Simulation summary

Calculations on Zr2CCl2 (space group P-3m1) (no spin) with r2SCAN+rVV10 yield a ρ of 4.82 g/cm³, a cohesive energy of 6.25 eV atom⁻¹ and a total DOS at the Fermi energy of 0.281 per eV per atom. With r2SCAN+U, we obtain for PbAc2MnO6 (space group Fm-3m) a ΔE_f of -2.53 eV atom⁻¹. Calculations on CaMnTc2O6 (space group R3) with r2SCAN+U yield a ΔE_f of -2.16 eV atom⁻¹. Calculations on LiMnH3 (space group R3c) with r2SCAN yield a ΔE_f of -0.17 eV atom⁻¹.